DFT results

When an O atom (neighbours Ga at 1.87 Å (which has 4 O), In at 2.17 Å (5 O), In at 2.20 Å (5 O), Zn at 2.36 Å (4 O)) in melt-quenched amorphous InGaZnO4 (quench rate 3 K/ps) (sample 3, generated by quenching, no defect introduced, smeared by 1 eV, energy axis anchored to the peak position measured for ZnO) is calculated with LAK with a full core hole on r2SCAN geometries (remark: such values missed their lab check; a learned potential made the glass), the onset of the O K-edge absorption (where the cross-section reaches 0.25 Mb) is 531.96 eV, the centroid of the O K-edge absorption (over 528 to 548 eV) is 538.34 eV, the peak energy of the O K-edge absorption (1st of 3 peaks) is 533.9 eV, the peak energy of the O K-edge absorption (2nd of 3 peaks) is 538.6 eV and the peak energy of the O K-edge absorption (3rd of 3 peaks) is 544.8 eV.